First-principles data

Formula & Case & Method & Remark & Optical effective mass of the electrons [m_e] & Unscreened plasma energy [eV] \\
\hline
cubic BN (F-43m) doped with O on 3.12% of the N sites (2.7×10²¹ cm⁻³) & periodic array of neutral dopants, at the undoped r2SCAN lattice, no spin-orbit coupling & HSE06 on r2SCAN geometries & this method missed its lab check; the mass is rough, as the band is strongly mixed & 0.434 & 2.91 \\